Crystal	Symmetry	Case	Theory	Result	lab value
ordered ZnS0.5Se0.5	#160	bismuth atom occupying a sulfur lattice site (site 2 of 2), 1 of 8 replaced	r²SCAN	lattice parameter a 3.935 angstrom; lattice parameter c 38.93 angstrom; ⟨d⟩ from the doped site to its 4 NNs 2.618 angstrom; ΔV/V (per-atom volumes) 3.090 %	-
MgHg2	#139	-	GGA-PBEsol	lattice parameter a 3.807 angstrom; lattice parameter c 8.760 angstrom; density ρ 11.13 g cm⁻³; mean nearest-neighbour distance 2.920 angstrom; minimum atomic pair distance r_min 2.920 angstrom	a = 3.83, c = 8.781 Å (C11b)